the acid dissociation [WOCl(OH)₂(H₂O)₂] ⇌ [WOCl(OH)₃(H₂O)]⁻ + H⁺ in water was studied in ωB97M-V/C-PCM//B3LYP-D4 with no outer waters and a literature proton hydration energy (remark: the same calculation in ωB97M-V/SMD missed its lab check), where its acid dissociation constant (pKa) at 25 °C equals 0.3.
the aqueous equilibrium [Ba(C2H5O7P2)(H2O)6]⁻ ⇌ [Ba(C2H4O7P2)(H2O)4]²⁻ + 2 H2O + H⁺ (ligand, in any protonation state: 1-hydroxyethane-1,1-diphosphonate) was studied in PBE0-D3(BJ)/SMD//B3LYP-D4 with 12 explicit outer waters (remark: the same calculation in ωB97M-V/SMD missed its lab check; the method's mean absolute error on like measurements is 2.2 log units), where its acid dissociation constant (pKa) at 25 °C equals 2.1.
the reaction [Ag(C₂H₃O₂)(H₂O)₂](aq) ⇌ [Ag(C₂H₃O₂)(OH)]⁻(aq) + H₂O + H⁺(aq) (ligand, in any protonation state: acetate) was studied in ωB97M-V/SMD//B3LYP-D4 with 12 explicit outer waters plus a DLPNO-CCSD(T) correction found without them (remark: the same calculation in ωB97M-V/SMD missed its lab check; the method's mean absolute error on like measurements is 1.9 log units), where its acid dissociation constant (pKa) at 25 °C equals 11.3.
the aqueous equilibrium [Cd(C2HO4)(H2O)5]⁺ ⇌ [Cd(C2O4)(H2O)4] + H2O + H⁺ (ligand, in any protonation state: oxalate) was studied in ωB97M-V/SMD//B3LYP-D4 with no outer waters and a literature proton hydration energy (remark: this method missed its lab check; the method's mean absolute error on like measurements is 4.1 log units), where its acid dissociation constant (pKa) at 25 °C equals -1.1 and its standard Gibbs free energy change for the reaction at 25 °C equals -6.3 kJ/mol.